With DFT-r2SCAN, we obtain for K2SrSnS4 in I-42m (-4.5% biaxial strain in the (001) plane) an energy relative to the unstrained cell of 20.42 meV/atom and a mean in-plane stress, positive in tension of -2.977 GPa. With WC, we obtain for trigonal Al$_{2}$BP$_{3}$ in P3m1 (+3% uniaxial deformation along [0001], cell otherwise fixed) an energy relative to the unstrained cell of 11.17 meV/atom and a uniaxial stress, positive in tension of 6.655 GPa. Calculations on monoclinic SnNb$_{2}$O$_{6}$ (tin niobate) in C2/c (-3.6% uniaxial deformation along [100], cell otherwise fixed) with DFT-PBEsol yield an energy relative to the unstrained cell of 10.16 meV/atom and a uniaxial stress, positive in tension of -7.149 GPa. Calculations on rhombohedral SnGe$_{5}$C$_{2}$ in R3m (+1.5% biaxial (0001) strain at constant perpendicular cell length) with PET-OMAD-S (machine-learned potential) yield an energy relative to the unstrained cell of 4.533 meV/atom and a mean in-plane stress, positive in tension of 2.486 GPa. Calculations on tetragonal MgGa$_{2}$SiN$_{4}$ in I-42m ((001) biaxial strain, ε = +1.5%) with DFT-PBEsol yield an energy relative to the unstrained cell of 3.139 meV/atom and a mean in-plane stress, positive in tension of 3.070 GPa. Calculations on tetragonal PtMn in P4/mmm (+1.6% uniaxial deformation along [001]) with DFT-HSE06 yield an energy relative to the unstrained cell of 1.458 meV/atom and a uniaxial stress, positive in tension of 2.076 GPa. Calculations on tetragonal Li$_{2}$O (lithium oxide) in P4$_{2}$/mnm (+1.5% uniaxial deformation along [100], cell otherwise fixed) with rigid-ion Morse (force field) yield an energy relative to the unstrained cell of 0.549 meV/atom and a uniaxial stress, positive in tension of 1.185 GPa. With DFT-HSE06, we obtain for InGa4P3Sb2 in R3m (+3% biaxial strain in the (0001) plane, other dimensions held) an energy relative to the unstrained cell of 21.05 meV/atom and a mean in-plane stress, positive in tension of 4.239 GPa. Calculations on rhombohedral antimony telluride in R-3m (-1.6% uniaxial deformation along [1-100]) with rVV10 yield an energy relative to the unstrained cell of 1.316 meV/atom and a uniaxial stress, positive in tension of -0.767 GPa. With r2SCAN+D4, we obtain for zircon-type LuPO4 in I41/amd (+1.5% uniaxial strain along [001]) an energy relative to the unstrained cell of 2.536 meV/atom and a uniaxial stress, positive in tension of 4.701 GPa. With PBEsol+D3(BJ)+SOC, we obtain for rhombohedral InAl$_{3}$P$_{2}$Sb$_{2}$ in R3m ((0001) biaxial strain, ε = +1%) an energy relative to the unstrained cell of 2.125 meV/atom and a mean in-plane stress, positive in tension of 1.337 GPa. With vdW-DF-cx, we obtain for monoclinic AlB$_{2}$N$_{3}$ in Cm (-1% uniaxial deformation along [100]) an energy relative to the unstrained cell of 0.624 meV/atom and a uniaxial stress, positive in tension of -2.343 GPa. Calculations on trigonal TiNbNi$_{2}$Zn$_{2}$ in P-3m1 (+1% uniaxial deformation along [1-100]) with PET-OMat-S (machine-learned potential) yield an energy relative to the unstrained cell of 0.832 meV/atom and a uniaxial stress, positive in tension of 1.909 GPa. With rigid-ion Morse (force field), we obtain for tetragonal BaTiO3 in P4mm (-0.8% biaxial strain in the (110) plane) (remark: doubtful) an energy relative to the unstrained cell of 1.814 meV/atom and a mean in-plane stress, positive in tension of -2.861 GPa. Calculations on K2NiF4-type dicalcium silicate in I4/mmm (+3% biaxial (100) strain at constant perpendicular cell length) with DFT-r2SCAN yield an energy relative to the unstrained cell of 21.32 meV/atom and a mean in-plane stress, positive in tension of 10.29 GPa. Calculations on MgCN2 in R-3m (-1.6% uniaxial strain along [11-20]) with DFT-PBEsol yield an energy relative to the unstrained cell of 1.177 meV/atom and a uniaxial stress, positive in tension of -2.026 GPa.